Calculated properties

silicon (Si), Fe-In pair (Feᵢ–In_Si), charge +1, spin 2, about Cs symmetry, nucleus: Si with 4 Si at 2.36 Å, 5.93 Å from the atom with the most spin, mean of 2 alike | DD-PBE0 on HSE06 geometries (remark: the isotropic part lacks core polarization) | isotropic hyperfine constant a(²⁹Si) -3.40 MHz | axial component b of the ²⁹Si hyperfine tensor (A∥ = a + 2b) -0.73 MHz